Simulation summary

| Crystal | Symmetry | Case | Functional | Remark | Calculated energy gap [eV] | measured |
|---|---|---|---|---|---|---|
| monoclinic CaInO2Cl | C2/m, monoclinic | (100) surface, 21.6 Å thick film | r²SCAN | - | 2.61 | - |
| Pt3TeS2Se3 | Cm | sheet, 1 layer | rVV10 | - | 1.16 | - |
| tetragonal Li2O (lithium oxide) | P42/mnm, tetragonal | (001) surface, 13.8 Å thick film | HSE06 | - | 4.48 | bulk Li2O (Fm-3m): band gap 8.0 eV (single crystal) |
| orthorhombic intermetallic Ca6Ir6Al2Ga | Immm, orthorhombic | - | MS1 | - | 0.00 | - |
| Cs3RbCd2Sn2Te8 | P222 | - | PBEsol | - | 0.76 | - |
| monoclinic intermetallic Fe6Ga2Al | C2/m, monoclinic | - | HSE06 | - | 0.00 | - |
| tetragonal intermetallic LaNi4In6 | I-42m, tetragonal | (001) surface, 9.5 Å thick film | HISS | - | 0.00 | - |
| tetragonal cesium lithium silver chloride (Cs2LiAgCl4) | P4mm, tetragonal | - | rVV10 | - | 2.59 | - |
| rhombohedral actinium gallium fluoride (AcGaF6) | R-3m, rhombohedral | (11-20) surface, 7.1 Å thick film | HSE06 | - | 8.45 | - |
| intermetallic Hf2ZrIn3 | - | (010) film, thickness ≈ 13 Å, indexed as {110} in the underlying tetragonal cell | HSE06 | - | 0.00 | - |
| orthorhombic calcium zirconium nitride (CaZrN2) | Imma, orthorhombic | - | r²SCAN-L | - | 0.00 | - |
| intermetallic Sr2MgAu | - | (110) film, about 8 Å thick, orientation given in the ordered crystal's axes, with platinum in place of the outermost gold | HSE06 | - | 0.00 | - |
| tetragonal CsKMnCl4Br2 | I-4m2, tetragonal | - | WC | - | 0.74 | - |
| monoclinic AgAu3Sb4Te4 | Cm, monoclinic | - | HSE06 | doubtful: it relaxed to a cell whose proportions differ from the given one's by over 8% | 0.00 | - |
| monoclinic RaPtBr5Cl | Cm, monoclinic | - | r²SCAN | - | 1.12 | - |
| trigonal sodium silver thallium selenide (NaAg2TlSe2) | P-3m1, trigonal | - | HSE06 | - | 0.67 | - |